[optB86b-vdW] CdKLiO₂ [P3m1]: hole effective mass (harmonic mean over directions) = 0.991 m_e